harmonic transition-state theory on rev-vdW-DF2 gives Si₃H₈(ads) → SiH₃SiH₂SiH₂(ads) + H(ads) on iPr-amd-precovered (1.3 nm⁻²) Co/Si-terminated CoSi(100) (1.56 nm² cell, iPr-amd: N,N'-diisopropylacetamidinate) (remark: this method missed its lab check on clean surfaces' barriers; an adsorbate has partly split; an adsorbed state may be short-lived; it may split as it lands; no saddle, as the path falls straight to the products) a log10 of the forward rate constant in s⁻¹ at 200 °C of 10.9, a log10 of the forward rate constant in s⁻¹ at 300 °C of 11.3 and a log10 of the forward rate constant in s⁻¹ at 400 °C of 11.5.
harmonic transition-state theory on r²SCAN+rVV10//rev-vdW-DF2 gives the reaction Sc(cyclo[CCHCHCHCH])* → Sc* + cyclo[CCHCHCHCH]* on Sc/Si-terminated ScSi(010) (axes c < a < b) (remark: the same calculation in rev-vdW-DF2 missed its lab check on barriers; the saddle has no imaginary mode on a rigid slab; DFT didn't follow the whole path) a log10 of the forward rate constant in s⁻¹ at 200 °C of -8.8, a log10 of the forward rate constant in s⁻¹ at 300 °C of -5.1, a log10 of the forward rate constant in s⁻¹ at 400 °C of -2.4 and a log₁₀(k_−1/s⁻¹), reverse step, per site with θ = 1 for each reacting adsorbate, T = 300 °C of 9.1.
harmonic transition-state theory on optB88-vdW//rev-vdW-DF2 gives CH₃C(O)CC(CH₃)O(ads) → CH₃CCC(CH₃)O(ads) + O(ads) on CoSi₂(110) with mixed Co/Si termination (remark: the same calculation in rev-vdW-DF2 missed its lab check on barriers; the surface itself rearranges) a log10 of the forward rate constant in s⁻¹ at 200 °C of 6.2, a log10 of the forward rate constant in s⁻¹ at 300 °C of 7.5 and a log10 of the forward rate constant in s⁻¹ at 400 °C of 8.4.
harmonic transition-state theory on r²SCAN+rVV10//rev-vdW-DF2 predicts that CH₃OH* dissociation to CH₃O* + H* on Cl/Mo(110) with 8.9 Cl atoms/nm² (simulation cell of 1.12 nm² in the surface plane) (remark: the same calculation in rev-vdW-DF2 missed its lab check on clean surfaces' barriers) has a log10 of the forward rate constant in s⁻¹ at 200 °C of 4.6, a log10 of the forward rate constant in s⁻¹ at 300 °C of 5.5, a log10 of the forward rate constant in s⁻¹ at 400 °C of 6.2 and a base-10 logarithm of the reaction probability per incident gas molecule at 300 °C, if not blocked by the layer of -7.1.
harmonic transition-state theory on optB88-vdW//rev-vdW-DF2 predicts that the reaction Sc(Me-amd)Cp2* → ScCp2* + Me-amd* on Al/Sc-terminated Al3Sc(111) precovered with 2.0 (Cp) per nm² (2.03 nm² cell, Me-amd: N,N'-dimethylacetamidinate) (remark: the same calculation in rev-vdW-DF2 missed its lab check on clean surfaces' barriers; the barrier may be too high, as the path starts above the reactants' lowest state; the layer rearranges into a higher form than its reference, and a lower one may exist; DFT didn't follow the whole path; may be too fast, as any rise to the separated fragments isn't counted) has a log10 of the forward rate constant in s⁻¹ at 200 °C of -17.8, a log10 of the forward rate constant in s⁻¹ at 300 °C of -12.9, a log10 of the forward rate constant in s⁻¹ at 400 °C of -9.5 and a base-10 logarithm of the reaction probability per incident gas molecule at 300 °C, if not blocked by the layer of -20.7.
harmonic transition-state theory on r²SCAN+rVV10//rev-vdW-DF2 gives the reaction SiH2I2* → SiHI2* + H* on Ni/Si-terminated NiSi(111) precovered with 1.3 iPr-amd per nm² (1.54 nm² cell, iPr-amd: N,N'-diisopropylacetamidinate) (remark: the same calculation in rev-vdW-DF2 missed its lab check on clean surfaces' barriers; an adsorbed state may be short-lived) a log10 of the forward rate constant in s⁻¹ at 200 °C of 13.0, a log10 of the forward rate constant in s⁻¹ at 300 °C of 13.1 and a log10 of the forward rate constant in s⁻¹ at 400 °C of 13.1.
harmonic transition-state theory on rev-vdW-DF2 gives the reaction Ir(EtCp)(chd)* → Ir(EtCp)* + chd* on Ir(211) precovered with 5.5 H per nm² (1.82 nm² cell, chd: 1,3-cyclohexadiene) (remark: this method missed its lab check on clean surfaces' barriers; an adsorbate's ring lies on the surface, and has nearly left its metal; DFT didn't follow the whole path; the saddle is mainly another motion than the bond's breaking; may be too fast, as any rise to the separated fragments isn't counted) a log10 of the forward rate constant in s⁻¹ at 200 °C of -1.4, a log10 of the forward rate constant in s⁻¹ at 300 °C of 1.2 and a log10 of the forward rate constant in s⁻¹ at 400 °C of 3.1.
harmonic transition-state theory on optB88-vdW//rev-vdW-DF2 gives the elementary step Al(C₂H₅)F₂* → AlF₂* + C₂H₅* on RuAl(110) with mixed Al/Ru termination (remark: the same calculation in rev-vdW-DF2 missed its lab check on barriers) a log10 of the forward rate constant in s⁻¹ at 200 °C of 12.5, a log10 of the forward rate constant in s⁻¹ at 300 °C of 12.6, a log10 of the forward rate constant in s⁻¹ at 400 °C of 12.7, a log₁₀(k_−1/s⁻¹), reverse step, per site with θ = 1 for each reacting adsorbate, T = 300 °C of 11.2 and a log10 of the probability of reaction per surface impingement from the gas at 300 °C of 0.0.
harmonic transition-state theory on optB88-vdW//rev-vdW-DF2 predicts that the reaction AlCpCl2* → AlCl2* + (Cp)* on Al-terminated Ni2Al3(10-11) (remark: the same calculation in rev-vdW-DF2 missed its lab check on barriers) has a log10 of the forward rate constant in s⁻¹ at 200 °C of 8.5, a log10 of the forward rate constant in s⁻¹ at 300 °C of 8.9, a log10 of the forward rate constant in s⁻¹ at 400 °C of 9.2, a log₁₀(k_−1/s⁻¹), reverse step, per site with θ = 1 for each reacting adsorbate, T = 300 °C of 7.2 and a log10 of the probability of reaction per surface impingement from the gas at 300 °C of 0.0.
harmonic transition-state theory on r²SCAN+rVV10//rev-vdW-DF2 predicts that CH₃CH(CH₃)NCCH₂* → CH₃C(CH₃)NCCH₂* + H* on η2-CuAl(001) (Al/Cu-terminated, axis convention b < c < a) (remark: the same calculation in rev-vdW-DF2 missed its lab check on barriers) has a log10 of the forward rate constant in s⁻¹ at 200 °C of 4.1, a log10 of the forward rate constant in s⁻¹ at 300 °C of 5.7, a log10 of the forward rate constant in s⁻¹ at 400 °C of 6.9, a log₁₀(k_−1/s⁻¹), reverse step, per site with θ = 1 for each reacting adsorbate, T = 300 °C of 10.3 and a log10 of the probability of reaction per surface impingement from the gas at 300 °C of 0.0.
harmonic transition-state theory on optB88-vdW//rev-vdW-DF2 gives the reaction HI* → H* + I* on Rh(111) precovered with 1.9 (Cp) per nm² (simulation cell of 1.57 nm² in the surface plane) (remark: the same calculation in rev-vdW-DF2 missed its lab check on clean surfaces' barriers; the saddle is mainly another motion than the bond's breaking) a log10 of the forward rate constant in s⁻¹ at 200 °C of 12.2, a log10 of the forward rate constant in s⁻¹ at 300 °C of 12.3, a log10 of the forward rate constant in s⁻¹ at 400 °C of 12.4 and a log₁₀(k_−1/s⁻¹), reverse step, per site with θ = 1 for each reacting adsorbate, T = 300 °C of -4.1.
harmonic transition-state theory on rev-vdW-DF2 gives the reaction CH3OH* → CH3O* + H* on Ru(10-15) precovered with 1.8 (Cp) per nm² (1.69 nm² cell) (remark: this method missed its lab check on clean surfaces' barriers) a log10 of the forward rate constant in s⁻¹ at 200 °C of 8.7, a log10 of the forward rate constant in s⁻¹ at 300 °C of 9.4, a log10 of the forward rate constant in s⁻¹ at 400 °C of 9.9 and a log₁₀(k_−1/s⁻¹), reverse step, per site with θ = 1 for each reacting adsorbate, T = 300 °C of 0.8.
harmonic transition-state theory on optB88-vdW//rev-vdW-DF2 predicts that the reaction CN* → C* + N* on Al/Co-terminated CoAl(110) precovered with 4.4 N per nm² (simulation cell of 0.91 nm² in the surface plane) (remark: the same calculation in rev-vdW-DF2 missed its lab check on clean surfaces' barriers; the surface itself rearranges) has a log10 of the forward rate constant in s⁻¹ at 200 °C of -7.5, a log10 of the forward rate constant in s⁻¹ at 300 °C of -3.9 and a log10 of the forward rate constant in s⁻¹ at 400 °C of -1.4.
harmonic transition-state theory on rev-vdW-DF2 gives the reaction SiI3N(CH3)2* → SiI2N(CH3)2* + I* on Mo/Si-terminated tetragonal MoSi2(110) (remark: this method missed its lab check on barriers; only an estimate, as no saddle converged; further bonds break past the saddle) a log10 of the forward rate constant in s⁻¹ at 200 °C of 10.9, a log10 of the forward rate constant in s⁻¹ at 300 °C of 11.1, a log10 of the forward rate constant in s⁻¹ at 400 °C of 11.3 and a log10 of the probability of reaction per surface impingement from the gas at 300 °C of 0.0.
harmonic transition-state theory on r²SCAN+rVV10//rev-vdW-DF2 gives the reaction (CH3)2NNH2* → CH3N(CH2)NH2* + H* on Ni(111) (remark: the same calculation in rev-vdW-DF2 missed its lab check on barriers) a log10 of the forward rate constant in s⁻¹ at 200 °C of 5.2, a log10 of the forward rate constant in s⁻¹ at 300 °C of 6.6, a log10 of the forward rate constant in s⁻¹ at 400 °C of 7.6, a log₁₀(k_−1/s⁻¹), reverse step, per site with θ = 1 for each reacting adsorbate, T = 300 °C of 4.5 and a log10 of the probability of reaction per surface impingement from the gas at 300 °C of 0.0.
harmonic transition-state theory on r²SCAN+rVV10//rev-vdW-DF2 predicts that the dissociation of Ta(CH₃)₃Cl₂* into Ta(CH₃)₂Cl₂* and CH₃* on the Al-terminated Al₃Ta(110) slab precovered by CH₃CH(CH₂)CH₃ at 3.6 per nm² (simulation cell of 1.4 nm² in the surface plane) (remark: the same calculation in rev-vdW-DF2 missed its lab check on clean surfaces' barriers; may be too fast, as any rise to the separated fragments isn't counted; DFT didn't follow the whole path) has a log10 of the forward rate constant in s⁻¹ at 200 °C of -0.3, a log10 of the forward rate constant in s⁻¹ at 300 °C of 1.8, a log10 of the forward rate constant in s⁻¹ at 400 °C of 3.3 and a base-10 logarithm of the reaction probability per incident gas molecule at 300 °C, if not blocked by the layer of -11.7.